HSE06@PBE gives Rb4I3F in Pm-3m, #221 a theoretical electronic band gap of 5.06 eV.